Computed values

Calculations on P6<sub>3</sub>mc PbI<sub>2</sub> (0001) [4H polytype]/F-43m CdTe (111)A, coincidence cell 2 with r2SCAN+rVV10 with HSE06 band edges yield a valence-band offset (film minus the substrate) of -1.81 eV and a conduction-band offset (film minus the substrate) of -0.905 eV.
With r2SCAN+rVV10 with HSE06 band edges, we obtain for Pnma Bi2S3(100) on Fd-3m Si(110), fit 4 a valence-band offset (film minus the substrate) of -1.31 eV and a conduction-band offset (film minus the substrate) of -0.804 eV.
Calculations on R-3m CuAlO<sub>2</sub> (01-12)/Fm-3m HfO<sub>2</sub> (110) with r2SCAN+rVV10 with HSE06 band edges yield a valence-band offset (film minus the substrate) of 2.19 eV and a conduction-band offset (film minus the substrate) of 0.252 eV.
With r2SCAN+rVV10 with HSE06 band edges, we obtain for I-4 ZnAl<sub>2</sub>Te<sub>4</sub> (001)/Pm-3m BaSnO<sub>3</sub> (110), coincidence cell 4 a valence-band offset (film minus the substrate) of 2.74 eV and a conduction-band offset (film minus the substrate) of 2.35 eV.
With r2SCAN+rVV10 with HSE06 band edges, we obtain for I4/mmm Ba<sub>2</sub>ZrS<sub>4</sub> (110)/P6<sub>3</sub>/mmc MoSe<sub>2</sub> (0001) a valence-band offset (film minus the substrate) of -0.762 eV and a conduction-band offset (film minus the substrate) of -0.802 eV.
With r2SCAN+rVV10 with HSE06 band edges, we obtain for P63/mmc WSe2(0001) on F-43m GaAs(110) a valence-band offset (film minus the substrate) of 0.147 eV and a conduction-band offset (film minus the substrate) of 0.257 eV.
With r2SCAN+rVV10 with HSE06 band edges, we obtain for P3<sub>1</sub>21 BaZnO<sub>2</sub> (0001)/P-3m1 BaMg<sub>2</sub>P<sub>2</sub> (0001) a valence-band offset (film minus the substrate) of -1.78 eV and a conduction-band offset (film minus the substrate) of 0.447 eV.
Calculations on Pnma Ca<sub>2</sub>Si (011)/Fm-3m BaF<sub>2</sub> (110) with r2SCAN+rVV10 with HSE06 band edges yield a valence-band offset (film minus the substrate) of 7.35 eV and a conduction-band offset (film minus the substrate) of -0.804 eV.
With r2SCAN+rVV10 with HSE06 band edges, we obtain for P-3m1 HfS<sub>2</sub> (0001)/P6<sub>3</sub>/mmc MoTe<sub>2</sub> (0001), coincidence cell 2 a valence-band offset (film minus the substrate) of -1.04 eV and a conduction-band offset (film minus the substrate) of -0.406 eV.
Calculations on Fm-3m LiF (100)/P-4m2 AlGaAs<sub>2</sub> (001) [zincblende (100)] with r2SCAN+rVV10 with HSE06 band edges yield a valence-band offset (film minus the substrate) of -5.68 eV and a conduction-band offset (film minus the substrate) of 4.42 eV.
Calculations on Pnma CaSnO3(010) on P42/nmc ZrO2(001) with r2SCAN+rVV10 with HSE06 band edges yield a valence-band offset (film minus the substrate) of 0.233 eV and a conduction-band offset (film minus the substrate) of -1.25 eV.
Calculations on I4/mmm SrO<sub>2</sub> (001)/P2/c MgWO<sub>4</sub> (110) with r2SCAN+rVV10 with HSE06 band edges yield a valence-band offset (film minus the substrate) of 2.53 eV and a conduction-band offset (film minus the substrate) of 2.42 eV.